First-principles data

When Ag3AuS2 (No. 214) is calculated with r²SCAN (remark: without LO-TO splitting), the highest-frequency Γ mode without LO–TO splitting is 306 cm⁻¹. We ran r²SCAN on Bi2Sb2Te3 (No. 166) and found that its volume per atom is 34.5 A^3/atom. When Ca4Ga2N3H (P4mm) is calculated with r2SCAN+rVV10, the mass density is 3.69 g/cm^3, the E_hull (compound itself excluded from the hull) is 70 meV atom⁻¹, the E_coh per atom is 4.03 eV atom⁻¹ and the Fermi-level density of states is 0.17 per eV per atom. When BiAl2Te2 (P-3m1) is calculated with HSE, the calculated minimum direct energy gap is 0.87 eV.